{"compound": "Mo(110), with half a layer of O in threefold hollows (2×1)", "system": "surface Mo atom (bonded to 2 O, H and 10 Mo; 1.1 Å below the adsorbate-free surface's top heavy atom) beside reacted GeH4 (split into GeH3 (on Mo) and H (on Mo)), coverage 0.89 per nm²", "method": "r2SCAN+rVV10", "remark": "other products may be lower", "minimum Mo–O bond length [Å]": 2.03, "max. Mo-O bond distance [Å]": 2.06, "bonded Mo–H distance [Å]": 2.08, "shortest Mo-Mo bond distance [Å]": 2.64, "length of the longest molybdenum–molybdenum bond [Å]": 3.17}